Computed values

Within r²SCAN+rVV10 with HSE06 band edges, TaMoN (001) [P4/nmm] deposited on beryllium sulfide (100) [F-43m] (remark: this method failed a lab check: a barrier's change between two metals on one substrate) is found to have an n-type SBH of 1.37 eV and a p-type SBH of 2.71 eV. Within r²SCAN+rVV10 with HSE06 band edges, Cmcm LaRh(010) on P-3m1 SrZn2As2(10-11) (remark: this method failed a lab check: a barrier's change between two metals on one substrate) is found to have an n-type SBH of 0.982 eV and a p-type SBH of 0.105 eV. Within r²SCAN+rVV10 with HSE06 band edges, the zirconia (110) [Pca2₁]/potassium iodide (100) [Fm-3m] heterojunction, lattice match 2 is found to have a VBO (ZrO₂ − KI) of -0.618 eV and a CBO (ZrO₂ − KI) of 0.172 eV. Within r²SCAN+rVV10, R-3m Ba2NF(10-14) on Cmc21 Cs2Se3(010) is found to have a W_sep of 0.375 J/m2, a minimum distance across the interface d_min of 3.20 Å and an interfacial dipole energy of 0.179 eV. SrPd₅ (10-10) [P6/mmm]/Cu₂ZnSiTe₄ (001) [I-42m] was studied in r²SCAN+rVV10 (remark: this method failed a lab check: work of separation), where its W_sep equals 2.08 J/m2. P63/mmc Mg(0001) on P63/mmc Tc(0001) was studied in r²SCAN+rVV10, where its W_sep equals 2.70 J/m2, its minimum distance across the interface d_min equals 2.69 Å and its ΔΦ (Mg relative to Tc) equals -0.880 eV. Within r²SCAN+rVV10, PdGa (100) [P2₁3]/Ge₂ON₂ (010) [Cmc2₁] is found to have a minimum distance across the interface d_min of 1.87 Å and an interfacial dipole energy of -1.09 eV. the Ag₂BaGeS₄ (100) [I-42m]/silicon (111) [Fd-3m] heterojunction was studied in r²SCAN+rVV10 with HSE06 band edges, where its VBO (Ag₂BaGeS₄ − Si) equals -0.135 eV and its CBO (Ag₂BaGeS₄ − Si) equals 0.376 eV.